Simulation summary

neutral Zn atom interacting with a neutral Te atom in vacuum, energetically most favorable electronic state identified / scalar-relativistic r²SCAN / highest occupied orbital energy (2.2 Å apart): -5.46 eV / highest occupied orbital energy (2.4 Å apart): -5.30 eV